Calculated properties

Task: estimate the hybrid DFT (HSE06) result for SrBa₃N₂F₂ (R3m).
Answer: calculated band-gap energy 2.06 eV